transition-state theory on r2SCAN+rVV10 predicts that the reaction [C6H6N]* + WCl5 → Cl* + [C6H6N]WCl4 at a full inhibitor layer of aniline (bound by aniline → C6H6N* + ½ H2; 4.5 per nm²) on clean TiN(100) (A = 1.78 nm², P = 10 Pa) (remark: not checked against measurements; from a constrained structure, not a true saddle; the top may be a constrained point on the way into the layer; with estimated vibrations) has a base-10 logarithm of the reactive sticking coefficient, 400 °C of -13.6.